Computed values

NbIr3PdAl [C2/m] by r2SCAN -> net magnetic moment μ 0.0 μ_B/atom
LaMn3(IO3)(SeO3)7 [P1] by HSE06 -> calculated minimum direct energy gap 2.49 eV, density 3.85 g cm⁻³, energy relative to competing phases 56 meV/atom
NaHf4Cu2Si4As2Se2Cl [I4/mmm] by r²SCAN+rVV10 -> E_form -1.0 eV/atom
PbGeO4 (211) [I41/a] by r2SCAN -> E_surf 1.0 J/m²
Nb3Ag [C2/m] by r2SCAN -> E_form 0.0 eV/atom
ZnBeO2 [I-42d] by r2SCAN -> rigidity modulus 89 GPa, Young's modulus 229 GPa
Sr2PtBON [P4/nmm] by r²SCAN+rVV10 -> density 7.30 g cm⁻³, E_coh per atom 5.72 eV/atom, density of states at the Fermi energy 0.071 per eV per atom
AlSi2B4O5N4(OH) [P-1] by G₀W₀@r²SCAN, before the exciton -> calculated G₀W₀ quasiparticle gap (excitonic effects neglected) 6.26 eV
Ag2BeO4 [P4/nmm] by r²SCAN+rVV10 -> V/N 12 A^3/atom
BaCu2Si [Pmmn], (012) surface by r2SCAN -> E_surf 0.9 J/m²
LaGdSiO5 [P21/c] by r2SCAN -> V/N 14 A^3/atom
SrCa2WO6 (11-20) [R3], atoms: as cut, against: GaN by r2SCAN -> IE (semilocal DFT) 8.41 eV, CBM depth below vacuum (semi-local functional) 4.49 eV, conduction band offset relative to GaN (semilocal DFT) -0.88 eV, semilocal valence band offset (hole barrier) from GaN 2.44 eV, minimum band offset relative to GaN (semilocal DFT) -0.88 eV
Cs2Pd3Se4 [Fmmm] by r2SCAN -> V/N 30 A^3/atom
pyroxene-type BiGaO3 by HSE06 -> calculated minimum direct energy gap 3.18 eV, density 7.74 g cm⁻³, energy relative to competing phases 15 meV/atom
CsCl-type CsBr by r²SCAN+rVV10 -> net magnetic moment μ 0.0 μ_B/atom
AgHgVO4 [C2/c] by r2SCAN -> B0 60 GPa